DFT results

Compound  Symmetry  System  observed  Functional  Result
lithium aluminide  Fd-3m  in the LiIn lattice  unstrained LiAl (NaTl type, Fd-3m): band gap 0 eV (metallic, no gap)  optB86b-vdW  calculated band gap 0.0 eV
YAl2P  P6222  -  -  DFT-r2SCAN  density of states within about 0.4 eV of the Fermi level 0.500 states/eV per atom